DFT results

[DFT (r2SCAN)] LiGa (Fd-3m): net magnetization = 0.00 μB/atom
[DFT (r2SCAN)] CoNi₄Ga₆ (P4/mmm, No. 123): net magnetization = 0.00 μB/atom
[r2SCAN+rVV10] Ca₂O(OH)₂ (R3̄m, No. 166): net magnetization = 0.00 μB/atom
[DFT (r2SCAN)] magnesium tetraboride (MgB₄) (Pnma, No. 62): net magnetization = 0.00 μB/atom
[DFT (r2SCAN)] LaCd₂SbO₆ (R3, No. 146): net magnetization = 0.00 μB/atom
[r2SCAN+rVV10] fluorite calcium fluoride: net magnetization = 0.00 μB/atom
[hybrid DFT (HSE06)] distorted infinite-layer CaFeO₂: net magnetization = 0.00 μB/atom
[DFT (r2SCAN)] lanthanum fluoride (LaF₃) (P6₃/m, No. 176): net magnetization = 0.00 μB/atom
[DFT (r2SCAN)] PbB2O3F2 (P3): net magnetization = 0.00 μB/atom
[r2SCAN+rVV10] CsCu₂Cl₃ (Cmcm, No. 63): net magnetization = 0.00 μB/atom
[hybrid DFT (HSE06)] Lu(SeO₃)F (P2₁/m, No. 11): net magnetization = 0.00 μB/atom
[r2SCAN+rVV10] ThRh₃Ga₂ (P6/mmm, No. 191): net magnetization = 0.00 μB/atom
[DFT (r2SCAN)] NiZn (I4₁/amd, No. 141): net magnetization = 0.00 μB/atom
[DFT (r2SCAN)] SrGe3 (P63/mmc): net magnetization = 0.00 μB/atom
[optB86b-vdW] Sn3Se2I2 (R-3m): net magnetization = 0.00 μB/atom
[r2SCAN+rVV10] Cd₃SnSe₅ (C222, No. 21): net magnetization = 0.00 μB/atom
[r2SCAN+rVV10] gallium selenide (GaSe) (P6̄m2, No. 187): net magnetization = 0.00 μB/atom
[DFT (r2SCAN)] ZrCuSn₂ (P4/nmm, No. 129): net magnetization = 0.00 μB/atom
[DFT (PBE)] Ca₄Ga₃Te (Cmcm, No. 63): net magnetization = 0.00 μB/atom
[DFT (PBEsol)] K₃BaMgSi (P4/nmm, No. 129): net magnetization = 0.00 μB/atom
[DFT (PBEsol)] calcium diantimonide (CaSb₂) (Cmcm, No. 63): net magnetization = 0.00 μB/atom
[DFT (r2SCAN)] tin monophosphide (SnP) (P3̄, No. 147): net magnetization = 0.00 μB/atom
[r2SCAN+rVV10] Tl3PO3S (R-3): net magnetization = 0.00 μB/atom
[r2SCAN+rVV10] BaMgSbAs (I4/mmm, No. 139): net magnetization = 0.00 μB/atom
[DFT (LDA)] PdZn₂ (Pnma, No. 62): net magnetization = 0.00 μB/atom
[optB86b-vdW] HgPtO2 (R-3m): net magnetization = 0.00 μB/atom
[DFT (PBEsol)] sodium hexafluoroaluminate (Na₃AlF₆) (R3, No. 146): net magnetization = 0.00 μB/atom
[r2SCAN+rVV10] TlLaSe₂ (P6₃/mmc, No. 194): net magnetization = 0.00 μB/atom
[DFT (r2SCAN)] NiRhAs (P4/nmm, No. 129): net magnetization = 0.00 μB/atom
[DFT (PBE)] ScCoSi₃ (Cmmm, No. 65): net magnetization = 0.00 μB/atom
[hybrid DFT (HSE06)] K₂RuSnH₆ (Fm3̄m, No. 225): net magnetization = 0.00 μB/atom
[DFT (r2SCAN)] PbBe₂N₂ (I4/mcm, No. 140): net magnetization = 0.00 μB/atom